orthorhombic ordered Hf0.25Zr0.5Ti0.25O2 (Cmm2, #35), biaxially strained by +2.4% in the (001) plane, cell otherwise fixed | GGA-PBE | energy relative to the unstrained cell: 16.02 meV/atom | mean in-plane stress, positive in tension: 8.192 GPa
rhombohedral MgSnAs2 (R3m, #160), +1.5% [0001] uniaxial strain | GGA-PBEsol | energy relative to the unstrained cell: 1.263 meV/atom | uniaxial stress, positive in tension: 0.880 GPa
tetragonal Sr2ZrSnO6 (P4/m, #83), (001)-plane biaxial strain: +2% | MACE-MPA-0+D3(BJ) (machine-learned potential) | energy relative to the unstrained cell: 9.102 meV/atom | mean in-plane stress, positive in tension: 5.118 GPa
monoclinic ordered Mg0.5Zn0.5Bi2O6 (Pm, #6), (001)-plane biaxial strain: +0.8% | PET-OMat-S+D3(BJ) (machine-learned potential) | energy relative to the unstrained cell: 1.103 meV/atom | mean in-plane stress, positive in tension: 1.552 GPa
GaAl5P6 (Cm), +2% biaxial strain in the (100) plane | PET-MAD-S 1.6 (machine-learned potential) | energy relative to the unstrained cell: 6.217 meV/atom | mean in-plane stress, positive in tension: 2.358 GPa
tetragonal Mn2AuIn (P4/mmm, #123), (110)-plane biaxial strain: -2% | MACE-MPA-0 (machine-learned potential) | energy relative to the unstrained cell: 8.291 meV/atom | mean in-plane stress, positive in tension: -4.132 GPa
TaPbS2 (P63/mmc), -0.8% biaxial strain in the (0001) plane | PET-MAD-S 1.6 (machine-learned potential) | energy relative to the unstrained cell: 1.654 meV/atom | mean in-plane stress, positive in tension: -1.516 GPa
GST124, two-dimensional structure, ε = +2% along the shortest lattice translation, zero transverse strain | PET-MAD-S 1.6 (machine-learned potential) | energy relative to the unstrained cell: 2.131 meV/atom | uniaxial stress, positive in tension: 1.494 N/m